Computed values

Mg7Al (P-6m2) by vdW-DF-cx → mean density of states in a window of roughly ±0.2 eV centred on E_F 0.410 states/eV per atom
PdAuSn8 (C222), +0.75% isotropic strain within the (001) plane by WC (remark: doubtful) → mean density of states in a window of roughly ±0.2 eV centred on E_F 0.417 states/eV per atom
body-centered cubic nickel by DFT-LDA → mean density of states in a window of roughly ±0.2 eV centred on E_F 1.845 states/eV per atom, average Fermi velocity 2.596 10⁵ m/s, spin polarization near the Fermi level -41.69 %, highest spin magnetic moment among all atomic sites 0.450 μB [experiment: Ni (fcc, Fm-3m): ordered moment 0.6 μB (for Ni, 0 K, neutron diffraction)]
LaRu2Ge2 (I4/mmm), fixed LaMn2Ge2 cell by GGA-PBEsol → mean density of states in a window of roughly ±0.2 eV centred on E_F 0.671 states/eV per atom
TiPdPt2Si3Ge (Pm) by SCAN → mean density of states in a window of roughly ±0.2 eV centred on E_F 0.452 states/eV per atom
Pd5ZnSe (P4/mmm) by GGA-PBE → mean density of states in a window of roughly ±0.2 eV centred on E_F 0.254 states/eV per atom
Ba2ScSbS6 (Fm-3m) by PW91 → mean density of states in a window of roughly ±0.2 eV centred on E_F 0.236 states/eV per atom
Ta (Im-3m), +2% biaxial strain in the (001) plane, other dimensions held by r²SCAN → mean density of states in a window of roughly ±0.2 eV centred on E_F 1.334 states/eV per atom, average Fermi velocity 5.762 10⁵ m/s
AgCu2Sn (P-6m2) by RPBE → mean density of states in a window of roughly ±0.2 eV centred on E_F 0.338 states/eV per atom, average Fermi velocity 8.983 10⁵ m/s
AuAlO2 (I4mm), under an applied pressure of 8 GPa by rev-vdW-DF2+U → mean density of states in a window of roughly ±0.2 eV centred on E_F 0.424 states/eV per atom, average Fermi velocity 3.077 10⁵ m/s
NaAsTe2 (P4/mbm) by DFT-LDA → mean density of states in a window of roughly ±0.2 eV centred on E_F 0.750 states/eV per atom
rock-salt tantalum(IV) carbide (Fm-3m) by GGA-PBE → mean density of states in a window of roughly ±0.2 eV centred on E_F 0.309 states/eV per atom, average Fermi velocity 9.855 10⁵ m/s
rock-salt TiN (Fm-3m), +1% uniaxial strain along [001] by GGA-PBEsol → mean density of states in a window of roughly ±0.2 eV centred on E_F 0.407 states/eV per atom, average Fermi velocity 7.251 10⁵ m/s, elastic strain energy 1.545 meV per atom, uniaxial stress (+ tensile, − compressive) 5.585 GPa
ScTiIr4 (F-43m) by GGA-PBE → mean density of states in a window of roughly ±0.2 eV centred on E_F 0.811 states/eV per atom
Zn4Fe4CO (Pmmm) by GGA-PBEsol → mean density of states in a window of roughly ±0.2 eV centred on E_F 0.785 states/eV per atom, spin polarization near the Fermi level -53.70 %, highest spin magnetic moment among all atomic sites 2.646 μB
Y4Pd4AlBi (P4/m), -1.5% uniaxial deformation along [100] by PW91 → mean density of states in a window of roughly ±0.2 eV centred on E_F 0.569 states/eV per atom, uniaxial stress (+ tensile, − compressive) -1.299 GPa
Pb2FeNbO6 (P4/mmm) by r²SCAN → mean density of states in a window of roughly ±0.2 eV centred on E_F 0.108 states/eV per atom, spin polarization near the Fermi level -39.91 %, highest spin magnetic moment among all atomic sites 4.034 μB [experiment: PbFe0.5Nb0.5O3 (alloy, rhombohedral perovskite, R3): ordered moment 0.8 μB (polycrystal, for Fe, 77 K, neutron diffraction)]
TiAl3O6 (R3) by GGA-PBE → mean density of states in a window of roughly ±0.2 eV centred on E_F 0.445 states/eV per atom, spin polarization near the Fermi level 100 %, highest spin magnetic moment among all atomic sites 0.870 μB
RuIr (P-6m2), -2% isotropic strain within the (0001) plane by RPBE → mean density of states in a window of roughly ±0.2 eV centred on E_F 0.878 states/eV per atom, average Fermi velocity 5.787 10⁵ m/s
TiHf2NbSi4 (Pmmm) by GGA-PBE → mean density of states in a window of roughly ±0.2 eV centred on E_F 0.541 states/eV per atom
Zr3N2 (R-3c), -1.5% isotropic strain within the (10-10) plane by RPBE → mean density of states in a window of roughly ±0.2 eV centred on E_F 0.412 states/eV per atom
L12 VRh3 by LAK → mean density of states in a window of roughly ±0.2 eV centred on E_F 0.529 states/eV per atom, average Fermi velocity 5.237 10⁵ m/s
Zr3Cu (Pm-3m), -1% uniaxial deformation along [111] by revPBE → mean density of states in a window of roughly ±0.2 eV centred on E_F 1.290 states/eV per atom, average Fermi velocity 2.753 10⁵ m/s, elastic strain energy 0.543 meV per atom, uniaxial stress (+ tensile, − compressive) -0.831 GPa
TiMoCo6 (P-6m2) by GGA-PBEsol → mean density of states in a window of roughly ±0.2 eV centred on E_F 0.895 states/eV per atom
ordered NbS1.5Se0.5 (P3m1), +2% isotropic strain within the (0001) plane by r²SCAN → mean density of states in a window of roughly ±0.2 eV centred on E_F 0.890 states/eV per atom
OsPt2 (Immm) by GGA-PBE → mean density of states in a window of roughly ±0.2 eV centred on E_F 1.369 states/eV per atom, average Fermi velocity 3.444 10⁵ m/s, G_Hill 129.7 GPa, VRH-averaged elastic modulus E 340.1 GPa, isotropic Poisson ratio (VRH) 0.311, speed of sound (longitudinal, polycrystalline) 4.710 km/s
4H-Ag (P63/mmc), +2.25% shear strain between [1-100] and [0001] by GGA-PBE → mean density of states in a window of roughly ±0.2 eV centred on E_F 0.277 states/eV per atom, average Fermi velocity 13.38 10⁵ m/s, shear stress 0.522 GPa
hcp columbium by GGA-PBEsol → mean density of states in a window of roughly ±0.2 eV centred on E_F 1.318 states/eV per atom
ReSSe (P-3m1), -2% isotropic strain within the (0001) plane by r2SCAN+rVV10 → mean density of states in a window of roughly ±0.2 eV centred on E_F 0.613 states/eV per atom
GeSi6C (Pm), +3% isotropic strain within the (010) plane by GFN1-xTB (tight binding) → mean density of states in a window of roughly ±0.2 eV centred on E_F 0.145 states/eV per atom, elastic strain energy 19.59 meV per atom, ⟨σ_∥⟩ (tension positive) 5.222 GPa
TiTe2, sheet by RPBE → mean density of states in a window of roughly ±0.2 eV centred on E_F 0.459 states/eV per atom
Cu2FeSnSe4 (copper iron tin selenide) (I-42m) by DFT-LDA (remark: not the ground state) → mean density of states in a window of roughly ±0.2 eV centred on E_F 0.470 states/eV per atom, spin polarization near the Fermi level -47.17 %, highest spin magnetic moment among all atomic sites 3.135 μB